First-principles data

Compound & Functional & Remark & Base-10 logarithm of the through-sheet barrier-crossing rate in s⁻¹ (from the landing position, 25 °C) & Base-10 logarithm of the through-sheet barrier-crossing rate in s⁻¹ (from the landing position, 400 °C) \\
\hline
one F atom on a suspended h-BN monolayer with a N-centred tetravacancy (the N and its three nearest neighbours removed) & transition-state theory on RPBE-D3(0) on r2SCAN+rVV10 geometries & not checked against measurements; bonds of the sheet break open; a lower site may be missing; only between two bound sites, not for getting free; leaving the opening costs more; rough, by a factor of ten or more; no tunnelling & -0.9 & 6.7 \\